Task: estimate the r2SCAN meta-GGA result for Y on Al's site next to interstitial O in alpha-Al2O3 (R-3c) (charge 0).
Answer: atoms-in-molecules (AIM) charge of one aluminum atom 2.4 Å from the defect's center 2.51 e, atoms-in-molecules (AIM) charge of one oxygen atom 2.6 Å from the defect's center -1.67 e, atoms-in-molecules (AIM) charge of one aluminum atom 2.8 Å from the defect's center 2.51 e, atoms-in-molecules (AIM) charge of one oxygen atom 2.9 Å from the defect's center -1.63 e, average Bader charge of 2 O atoms 3.2 Å from the defect center -1.62 e and atoms-in-molecules (AIM) charge of one oxygen atom 3.3 Å from the defect's center -1.67 e

Q: What does transition-state theory on r2SCAN+rVV10 give for the etch step (*Ge)3Ge(OH) + H2O(g) → (*Ge)2Ge(OH)2 + *GeH (H2O breaking the Ge-Ge back bond) on hydrogen-terminated germanium (111) with one Ge-H bond per top-layer atom (1.25 nm² cell) (remark: this method missed its lab check on barriers)?
A: The common logarithm of the rate in s⁻¹ per empty site for crossing the barrier from the gas at 1 Torr and 25 °C is -24.8, the common logarithm of the rate in s⁻¹ per empty site for crossing the barrier from the gas at 1 Torr and 250 °C is -13.3, the common logarithm of the rate in s⁻¹ per empty site for crossing the barrier from the gas at 1 Torr and 600 °C is -7.0, the log₁₀ of the surface reaction rate constant k (s⁻¹) from the adsorbed state at 25 °C is -20.4, the log₁₀ of the surface reaction rate constant k (s⁻¹) from the adsorbed state at 250 °C is -6.5 and the log₁₀ of the surface reaction rate constant k (s⁻¹) from the adsorbed state at 600 °C is 0.9.

Q: What does r2SCAN meta-GGA give for an O atom (bonded to 3 In and 1 Ga; 3.77 Å from the defect) at an O vacancy holding two H (charge 0; as two H on metals; the missing O was bonded to 3 In; nearest metals In at 1.9 Å, In at 2.1 Å, In at 2.3 Å, In at 3.1 Å and Ga at 3.4 Å) in non-crystalline In–Ga–Zn oxide with [In]:[Ga]:[Zn] = 2:1:1 (remark: such values missed their lab check; a learned potential made the glass)?
A: The C_Q(¹⁷O) is 1.72 MHz and the quadrupolar asymmetry is 0.01.

Q: What does r2SCAN-D4//ωB97X-D3(BJ) give for the reactant complex of the gas-phase protolysis Ta(CH3O)2Br3 + CH3OH → Ta(CH3O)3Br2 + HBr (singlet) (remark: not checked against measurements)?
A: The relative enthalpy ΔH at 298 K (isolated reactants taken as zero) is -76.5 kJ mol⁻¹.

Task: estimate the ωB97X-D3(BJ) result for the gas-phase ligand exchange PtH(MeCp)(CH3)2 + AlH3 → PtH2(MeCp)(CH3) + AlH2(CH3).
Answer: singlet TS entropy with respect to the isolated reactants (step 2 of 2, 298 K, 1 bar) -164.7 J/(mol K) and ΔZPE‡ relative to separated reactants (singlet path, step 2 of 2) 9.2 kJ mol⁻¹

Task: estimate the RPBE-D3//r2SCAN+rVV10 result for W(CO)<sub>6</sub> on amorphous HfO<sub>2</sub> (6.7 F per nm²) (coverage 0.84 per nm², intact) (remark: not checked against measurements; one small patch, and a learned potential made the glass; the surface is metastable, as it has a lower form).
Answer: energy of adsorption, negative when adsorption is favorable -0.67 eV

Task: estimate the PBEsol on r2SCAN geometries result for the point defect Cd<sub>Al</sub> in niobium trialuminide (#139) (the lowest of the inequivalent sites) (remark: not checked against measurements).
Answer: heat of solution of cadmium (references: bulk Cd and bulk Al) 1.04 eV

Task: estimate the DD-PBE0 result for H_i in a-In-Ta-O (In:Ta = 5:1) (remark: a learned potential made the glass; leaves out levels buried in the valence band).
Answer: site-to-site spread (SD) of the occupied H Kohn-Sham eigenvalue, charge state -1 0.21 eV

Task: estimate the PBEsol on HSE06 geometries result for Cu on Ga's site in zinc-blende GaP (F-43m) (charge -1, spin 1/2, about C1 symmetry, nucleus: P with 4 Ga at 2.36 to 2.39 Å, 5.93 Å from the atom with the most spin).
Answer: ∫(ρ↑ − ρ↓) dV over the atom's Voronoi cell 0.033 electrons

Q: What does HSE06 on r2SCAN geometries give for an O atom (bonded to 1 Ga and 3 Zn at 1.83 to 2.14 Å) in a-Ga-Zn-O (cation ratio Ga:Zn = 1:5) (defect-free, quenched sample 7) (remark: such values missed their lab check; a learned potential made the glass)?
A: The C_Q(¹⁷O) is 2.56 MHz.

Task: estimate the HSE06 (partly with r2SCAN force constants) + T-matrix and Boltzmann transport result for the point defect Ti<sub>C</sub> in 3C-silicon carbide (#216) (charge +1, 1 unpaired electron, Ti relaxed off the site, like an interstitial beside a vacancy, no free-carrier scattering, 1e20 defects/cm³) (remark: the same calculation in r2SCAN missed its lab check on dopants that give free carriers; the defect's scattering is probably a little low; leaves out scattering by the defect's spin or reorientation; may not be converged in the phonon mesh; from a small supercell, whose images affect the defect strongly).
Answer: drop in κ<sub>lat</sub> at T = 300 K 65 % and extra thermal resistivity at T = 300 K 3.4 m K/kW

Task: estimate the RPBE on r2SCAN geometries result for vacancy-mediated migration of Be in silver (#225) (on Ag's site, paired with a vacancy of Ag) (remark: the same calculation in r2SCAN missed its lab check on differences between solutes).
Answer: diffusion activation energy at the equilibrium vacancy concentration 0.87 eV and Q at fixed vacancy concentration 0.23 eV

Task: estimate the ωB97M-V/SMD//B3LYP-D4 result for the aqueous cleavage of the Sn-O bond of Sn(OH)3-OZn(OH)(H2O)2 (a cluster model of an oxide of In, Ga, Zn or Sn, such as IGZO or ITO) by oxalic acid (3 further explicit waters, etchant at 1 mol/L, a path on which the metal first binds the new group) (remark: this method missed its lab check; includes the metal's uptake of water; the metal may hold too few waters; forms with a further bridge, which can be much lower, were left out).
Answer: relative electronic energy of the pre-reactive complex (separated reactants set to zero) -211.4 kJ mol⁻¹, E<sub>el</sub>(TS1, Sn-O formation) − E<sub>el</sub>(separated reactants) -195.3 kJ mol⁻¹, electronic energy ΔE of intermediate 1 (bond unbroken, new ligand other than H₂O on the metal centre) with respect to the free reactants -228.0 kJ mol⁻¹, E<sub>el</sub>(TS2, Sn–O forming) − E<sub>el</sub>(separated reactants) -213.5 kJ mol⁻¹, IM2 electronic energy vs. isolated reactants (non-water ligand added to metal, target bond unbroken) -268.0 kJ mol⁻¹ and electronic energy of the third transition state relative to the separated reactants (Sn-O forms, Sn-O breaks and H transfer) -178.8 kJ/mol

Task: estimate the LAK on r2SCAN geometries result for a Ga atom (bonded to 5 O; 2.54 Å from the defect) at interstitial H (charge -1; as a hydroxyl; nearest metals Zn at 2.2 Å, Zn at 2.5 Å, Ga at 2.5 Å, Ga at 2.7 Å and Ga at 2.7 Å) in amorphous Ga-Zn oxide (Ga:Zn = 2:1) (remark: such values missed their lab check; a learned potential made the glass; the structure isn't a minimum in HSE06; metals trap two of the electrons; includes a lasting rearrangement of the glass).
Answer: ⁷¹Ga NMR quadrupolar coupling parameter C_Q 13.6 MHz

Task: estimate the harmonic transition-state theory on RPBE//rev-vdW-DF2 result for the H abstraction step Ir(N,N′-dimethylacetamidinate)(CO)<sub>2</sub>* → Ir(CH<sub>3</sub>NC(CH<sub>3</sub>)NCH<sub>2</sub>)(CO)<sub>2</sub>* + H* on iridium(111) at a CO precoverage of 5.6 nm⁻² (1.61 nm² cell, Me-amd: N,N'-dimethylacetamidinate) (remark: may be too fast, as any rise to the separated fragments isn't counted; the reactant is unbound in this method, so this means little).
Answer: log10(k<sub>f</sub>/s⁻¹) at 200 °C -1.9, log10(k<sub>f</sub>/s⁻¹) at 300 °C 0.4 and log10(k<sub>f</sub>/s⁻¹) at 400 °C 2.0

Task: estimate the r2SCAN with HSE06 band edges result for the point defect Ar<sub>i</sub> in ordered Mg<sub>0.5</sub>Zn<sub>0.5</sub>O (#26) (an ordered alloy) (remark: the carriers may be the host's own; a lower state may be missing; a further charge may be stable).
Answer: lowest stable charge state q 0.00 e

Q: What does HISS give for Cl-decorated O vacancy near the interface of amorphous HfO<sub>2</sub> on amorphous SiO<sub>2</sub> (5.5 Å into the amorphous HfO2 from interface 1) (remark: one site in one model; a lower structure may be missing; includes a wider rearrangement of the stack; not checked against measurements)?
A: The E<sub>b</sub>(Cl) at E<sub>F</sub> = E<sub>V</sub> of a-HfO<sub>2</sub> (vs. free Cl atom, E<sub>b</sub> > 0 means bound) is 2.42 eV.

Task: estimate the PBE0-D3(BJ)//ωB97X-D3(BJ) result for gaseous Ir(HCOO)Cl2 (remark: the singlet is spin-contaminated, so the true gap may be twice this; strong spin-orbit coupling is left out).
Answer: ΔE<sub>ST</sub> (singlet minus triplet) 28.6 kJ mol⁻¹

Task: estimate the rev-vdW-DF2 on r2SCAN+rVV10 geometries result for one triplet O2 molecule in non-crystalline Nb<sub>2</sub>O<sub>5</sub> (remark: not checked against measurements; a learned potential made the glass; the search can miss sites where the gas takes an electron or reacts; in some cells counted from a lower form of the glass).
Answer: incorporation energy at the lowest-energy site (relative to the isolated gas species, negative if bound, median of 5 supercells) -0.01 eV

Task: estimate the HSE06 hybrid DFT result for F-doped amorphous Ga-Zn-O (one F_O, Ga:Zn = 1:2) (at an O site originally bonded to Ga at 1.85 Å, Zn at 1.97 Å, Zn at 2.02 Å, Zn at 2.12 Å) (remark: a learned potential made the glass; not checked against measurements; one site in one model).
Answer: Fermi level, counted upwards from the conduction band minimum, at which the ion takes two electrons and parts into a neutral O vacancy and a distant ion (charge +1) 0.23 eV

Q: What does PBE0-D3(BJ) on r2SCAN+rVV10 geometries give for the reaction S-S + CH3OH → S-OCH3 + H-S of one molecule with one S-S bond in non-crystalline GeS<sub>2</sub> (lowest found in a search over such bonds) (remark: barely checked against measurements; a learned potential made the glass; probably about 0.2 eV too low, to judge by coupled cluster on molecules; a higher saddle may lie on the way)?
A: The saddle-point energy (isolated molecule + pristine glass taken as zero) is 2.28 eV.

Q: What does PBEsol ΔSCF on r2SCAN+rVV10 geometries give for a surface Si atom (bonded to Si and Ge, and to O of the adsorbate; 0.7 Å below the adsorbate-free surface's top heavy atom) beside adsorbed atomic O on bare Si0.5Ge0.5(100), with buckled dimers (p(2×2)) (coverage 0.82 per nm²) (remark: one random arrangement of the alloy; a bond of the surface opens; less sure, as electrons probably drifted into a level that the hole pulls down)?
A: The E<sub>B</sub>(Si 2p3/2) (adsorbate-free surface E<sub>vac</sub> = 0, calibrated to one experimental line) is 105.27 eV and the XPS chemical shift of Si 2p3/2 from the substrate component is 0.98 eV.

Q: What does r2SCAN+rVV10 give for an unsupported (101) nanosheet comprising 8 cationic layers of orthorhombic Pca21-ZrO<sub>2</sub> (polar axis c, with 4 H2O taken up on each face and 1 × (H⁺ taken off on the positive face and H⁺ added on the negative face) per 37 Å² cell) (remark: not checked against measurements)?
A: The expansion (+) or contraction (−) of the 1–2 cation layer spacing relative to bulk (numbering starts at the face the polarization points toward) is 1.6 %, the expansion (+) or contraction (−) of the 2–3 cation layer spacing relative to bulk (numbering starts at the face the polarization points toward) is -2.7 %, the expansion (+) or contraction (−) of the 3–4 cation layer spacing relative to bulk (numbering starts at the face the polarization points toward) is 1.9 % and the expansion (+) or contraction (−) of the 4–5 cation layer spacing relative to bulk (numbering starts at the face the polarization points toward) is -0.8 %.

Task: estimate the r2SCAN meta-GGA result for a Zn atom (bonded to 4 O; 3.67 Å from the defect) at an O vacancy (charge +2; the missing O was bonded to 1 Ga and 3 Zn; nearest metals Zn at 2.2 Å, Ga at 2.3 Å, Zn at 2.5 Å, Zn at 2.6 Å and Ga at 3.1 Å) in amorphous In-Ga-Zn oxide (In:Ga:Zn = 1:3:6) (remark: not checked against measurements; a learned potential made the glass; includes a lasting rearrangement of the glass; without the cell's charged background, about 0.2 eV higher per unit of positive charge; with the core hole its sign may differ).
Answer: Zn 1s binding energy shift in the initial-state approximation, relative to the Zn mean in the pristine film 0.22 eV and initial-state Zn 1s core-level binding energy shift relative to the same atom in the defect-free structure -0.13 eV

Task: estimate the DFT (PBEsol) result for the band of the Ga-O stretch of O bonded to Ga and Si (one mode per cell) at the reacting site after the step O-SiH3* + H2O → O-SiH2(OH)* + H2 (earlier: SiH3(NiPr2) binds at O-H and loses NiPr2 as HNiPr2) on a-InGaZnO<sub>4</sub> terminated by OH at an areal density of 6.9 nm⁻² (1.2 nm² cell) (remark: one small patch, and a learned potential made the glass; the product may have lower forms).
Answer: average interatomic distance in the bonds that stretch 1.799 Å

Task: estimate the LC-ωPBE-D3(BJ)/SMD//B3LYP-D4 result for aqueous Sc-O scission with H<sub>3</sub>PO<sub>4</sub> as the etching species (Sc(OH)F(H<sub>2</sub>O)-OSc(OH)<sub>2</sub>(H<sub>2</sub>O) cluster for Sc<sub>2</sub>O<sub>3</sub>) (3 further explicit waters, etchant at 1 mol/L, a path on which the metal first binds the new group) (remark: this method missed its lab check; includes the metal's uptake of water; the metal may hold too few waters; forms with a further bridge, which can be much lower, were left out).
Answer: product-complex free energy at 25 °C, referenced to the free reactants -115.5 kJ mol⁻¹

Q: What does a mean-field microkinetic model on optB88-vdW//rev-vdW-DF2 (worse than guessing on published processes) give for thermal Ni(CH2CHCH2)Cp/O<sub>2</sub>/CH<sub>3</sub>OH ALD of Ni on Ni(111) (doses: 10 Pa for 2 s then 100 Pa for 10 s then 100 Pa for 10 s, with 5 s purges) (remark: this model missed its lab check; the model has no sink for the precursor's carbon, so any that stays limits growth; saturation is unsure, as dense layers rebuild the surface; self-limited growth, with solid C favoured)?
A: The net growth per cycle of nickel at a deposition temperature of 200 °C is 0.56 atoms/nm².

Q: What does r2SCAN on HSE06 geometries give for S on O's site in wurtzite ZnO (P63mc) (charge +1, spin 1/2, about C1 symmetry, nucleus: O with 4 Zn at 1.94 to 1.99 Å, 3.28 Å from the atom with the most spin) (remark: this charge is never the stable one; not fully relaxed; probably depends on the cell's size; sensitive to the k-mesh; the sign means little, as η is near 1)?
A: The ¹⁷O quadrupolar coupling constant C<sub>Q</sub> is 0.95 MHz.

Task: estimate the DFT-LDA result for polar o-ZrO<sub>2</sub> co-doped on the cation sublattice with Ge (6.25%) and Sn (6.25%) (stress-free, one quasi-random Zr28Ge2Sn2O64 cell) (remark: not checked against measurements).
Answer: calculated E<sub>g</sub> (counting any defect levels) 3.7 eV

Q: What does transition-state theory on r2SCAN+rVV10 give for the reaction O-SiHMe2* + O3 → O-SiHMe(OOOMe)* (oxidant's insertion; following O-H* + SiH2Me2 → O-SiHMe2* + H2; the grafted Si is bonded to one O of the surface) on α-cristobalite SiO2(101) with 4.9 single silanols per nm² (1.63 nm² cell) (remark: not checked against measurements; a lower path may exist; a spin crossing wasn't calculated; one determinant describes ozone poorly; other bonds change too)?
A: The log10 k (s⁻¹) for barrier crossing from the adsorbed state, 300 °C is 4.5 and the log10 k (s⁻¹) for barrier crossing from the adsorbed state, 400 °C is 5.5.

Q: What does HSE06 on r2SCAN geometries give for an O atom (bonded to 3 In; 2.49 Å from the defect) at an O vacancy (charge +2; the missing O was bonded to 4 In; nearest metals In at 2.3 Å, In at 2.5 Å, In at 2.6 Å, Zn at 3.2 Å and In at 3.4 Å) in amorphous In-Ga-Zn oxide (In:Ga:Zn = 4:2:3) (remark: such values missed their lab check; a learned potential made the glass)?
A: The C_Q(¹⁷O) is 4.51 MHz.

Task: estimate the r2SCAN+rVV10 result for the band of the C-C stretch of CH bonded to two C (mixed with the bend of CH bonded to two C and Ru; C-C stretch of CH bonded to two C and Ru; one mode per cell) at the reacting site before the step C5H5* + H* → CpH (earlier: CpH dissociates at a bond to H) on bare (0001)-oriented Ru (1.0 nm² cell) (remark: not checked against measurements).
Answer: surface-normal component of the infrared intensity per cell 0.0 km/mol